Simulation summary

C₂H₄ on bare θ-phase TaN(0001) terminating in Ta, molecularly adsorbed at 1.12 per nm²
functional: RPBE
remark: the same calculation in r2SCAN+rVV10 missed its lab check; the surface is metastable, as it has a lower form
adsorption energy (negative if bound): -1.72 eV

CO adsorbed on Si-terminated NiSi₂(111) precovered with 15.6 Ni per nm², 1.15 nm² of surface per periodic cell
functional: RPBE//rev-vdW-DF2
remark: the same calculation in rev-vdW-DF2 missed its lab check on clean surfaces
adsorption energy (negative if bound): -1.29 eV
change in adsorption energy from the clean surface (positive if weaker): -1.33 eV

adsorbed Mo(PF₃)₆ on Si-terminated Mo₅Si₃(110)
functional: r²SCAN+rVV10//rev-vdW-DF2
remark: the same calculation in rev-vdW-DF2 missed its lab check
adsorption energy (negative if bound): -0.59 eV
formation energy (against Mo(s), HF(g), PH3(g) and H2(g)): -13.34 eV

AlCl3 adsorbed on Al-terminated RuAl(100) precovered with 11.2 CO per nm², 1.07 nm² cell
functional: optB88-vdW//rev-vdW-DF2
remark: the same calculation in rev-vdW-DF2 missed its lab check on clean surfaces; it may split as it lands
adsorption energy (negative if bound): -0.44 eV

HI adsorbed on Rh(111) precovered with hexafluoroacetylacetonate at 1.3 per nm², 1.57 nm² cell, hfac: hexafluoroacetylacetonate
functional: optB88-vdW//rev-vdW-DF2
remark: the same calculation in rev-vdW-DF2 missed its lab check on clean surfaces
adsorption energy (negative if bound): -1.04 eV

I2* on Al-terminated D0₂₃ (tI16) ZrAl₃(110)
functional: rev-vdW-DF2
remark: this method missed its lab check; some starts fell apart, so it may be short-lived
adsorption energy (negative if bound): -1.55 eV
formation energy (against HI(g) and H2(g)): -1.53 eV

EtOH adsorbed on 4H-SiC(000-1), with one H on each top C atom, molecularly adsorbed at 1.02 per nm²
functional: rev-vdW-DF2//r²SCAN+rVV10
remark: not checked against measurements
adsorption energy (negative if bound): -0.26 eV

Al(C2H5)3 adsorbed on Al/Sc-terminated Al3Sc(111) precovered with 2.5 acac per nm², 2.03 nm² cell, acac: acetylacetonate
functional: optB88-vdW//rev-vdW-DF2
remark: the same calculation in rev-vdW-DF2 missed its lab check on clean surfaces
adsorption energy (negative if bound): -1.41 eV

CH₃ adsorbed on an IrSi(011) slab (axes b < a < c), Si-terminated and precovered with 5.1 F per nm², 1.57 nm² of surface per periodic cell
functional: r²SCAN+rVV10//rev-vdW-DF2
remark: the same calculation in rev-vdW-DF2 missed its lab check on clean surfaces
adsorption energy (negative if bound): -2.01 eV
change in adsorption energy from the clean surface (positive if weaker): 0.70 eV

EtSH adsorbed on Si(111), with one F on each top Si atom, molecularly adsorbed at 0.87 per nm²
functional: ωB97M-V//r²SCAN+rVV10
remark: not checked against measurements; an idealized termination
adsorption energy (negative if bound): -0.33 eV

acetylacetone (enol) adsorbed on bare tetragonal W2N(001), of the β-Mo2N type, molecularly adsorbed at 0.68 per nm²
functional: r²SCAN+rVV10
remark: this method missed its lab check; the surface is metastable, as it has a lower form
adsorption energy (negative if bound): -3.91 eV

MoCp2Cl2 adsorbed on Mo(110) precovered with 1.7 (Cp) per nm², 1.75 nm² of surface per periodic cell
functional: r²SCAN+rVV10//rev-vdW-DF2
remark: the same calculation in rev-vdW-DF2 missed its lab check on clean surfaces; an adsorbed state may be short-lived
adsorption energy (negative if bound): -3.06 eV

Al(CH3CH(CH2)CH3)2(EtCp) adsorbed on Al-terminated Ni2Al3(10-11)
functional: optB88-vdW//rev-vdW-DF2
remark: the same calculation in rev-vdW-DF2 missed its lab check; an adsorbate's ring lies on the surface, and has nearly left its metal
adsorption energy (negative if bound): -2.29 eV
formation energy (against Al(s), CH4(g) and H2(g)): 9.53 eV

CH₃CHCH₂ adsorbed on silicon-terminated CoSi₂(111) after deposition of 16.1 at./nm² of silicon, 1.12 nm² of surface per periodic cell
functional: optB88-vdW//rev-vdW-DF2
remark: the same calculation in rev-vdW-DF2 missed its lab check on clean surfaces
adsorption energy (negative if bound): -1.25 eV
change in adsorption energy from the clean surface (positive if weaker): -0.72 eV

CH₃I–NiSi(010) adsorption system (nickel/silicon surface termination, Miller indices in the b < a < c setting)
functional: optB88-vdW//rev-vdW-DF2
remark: the same calculation in rev-vdW-DF2 missed its lab check
adsorption energy (negative if bound): -0.68 eV
formation energy (against CH4(g), HI(g) and H2(g)): -0.05 eV

MoI₄* on Si-terminated tetragonal MoSi₂(112) with Mo* preadsorbed at 19.4 nm⁻², 1.24 nm² of surface per periodic cell
functional: optB88-vdW//rev-vdW-DF2
remark: the same calculation in rev-vdW-DF2 missed its lab check on clean surfaces; the surface itself rearranges; the layer rearranges into a lower form than its reference; an adsorbed state may be short-lived; it may split as it lands
adsorption energy (negative if bound): -8.51 eV

H₂* on Co/Si-terminated CoSi(100) with Si* preadsorbed at 13.7 nm⁻², 1.17 nm² of surface per periodic cell
functional: optB88-vdW//rev-vdW-DF2
remark: the same calculation in rev-vdW-DF2 missed its lab check on clean surfaces
adsorption energy (negative if bound): -0.08 eV

CH₃CH₂OH on Cl-precovered Ir(111) (7.8 Cl/nm²), 1.03 nm² of surface per periodic cell
functional: RPBE//rev-vdW-DF2
remark: the same calculation in rev-vdW-DF2 missed its lab check on clean surfaces; the layer rearranges into a higher form than its reference, and a lower one may exist; the search may have missed a lower arrangement of the layer
adsorption energy (negative if bound): 0.43 eV
change in adsorption energy from the clean surface (positive if weaker): 0.40 eV

clean anatase TiO₂(001) with adsorbed NH₂, molecularly adsorbed at 0.78 per nm²
functional: ωB97M-V//r²SCAN+rVV10
remark: not checked against measurements; the real surface's reconstruction is left out; the surface is metastable, as it has a lower form; a bond of the surface opens
adsorption energy (negative if bound): -1.51 eV

Ru(CO)₅ on CO-precovered Ru(0001) (7.5 CO/nm²), 1.59 nm² of surface per periodic cell
functional: optB88-vdW//rev-vdW-DF2
remark: the same calculation in rev-vdW-DF2 missed its lab check on clean surfaces; a ligand is bound by another atom than usual; an adsorbed state may be short-lived
adsorption energy (negative if bound): -3.33 eV

RuCp2 on bare Pt(111), molecularly adsorbed at 0.94 per nm²
functional: rev-vdW-DF2
remark: the same calculation in r2SCAN+rVV10 missed its lab check; partly dissociated, with a bond stretched by over 18%
adsorption energy (negative if bound): -1.84 eV

HCOOH adsorbed on chlorinated monoclinic HfO2(-111), with 2.3 terminal Cl and 6.9 bridging Cl per nm², coverage 0.76 per nm², intact
functional: RPBE-D3//r²SCAN+rVV10
remark: not checked against measurements
adsorption energy (negative if bound): -0.11 eV

Hf(NEtMe)4 adsorbed on hydroxylated rutile SnO2(110), with 4.7 terminal OH and 4.7 bridging OH per nm², molecularly adsorbed at 0.58 per nm²
functional: r²SCAN+rVV10
remark: not checked against measurements; the gap nearly closes, so it's sensitive to the cell and method; depends on the slab's thickness; at best metastable, as a reacted form is lower in r2SCAN+rVV10
adsorption energy (negative if bound): -1.51 eV

C2H5OH adsorbed on bare Cu(110), molecularly adsorbed at 0.93 per nm²
functional: vdW-DF2
remark: the same calculation in r2SCAN+rVV10 missed its lab check
adsorption energy (negative if bound): -0.54 eV